Computed values

r2SCAN predicts that F6NpRb in Fm-3m, No. 225 has a formation energy from the elements of -3.52 eV per atom.
r2SCAN gives BaCu2P2 in I4/mmm a cell volume per atom of 18.0 Å³/atom.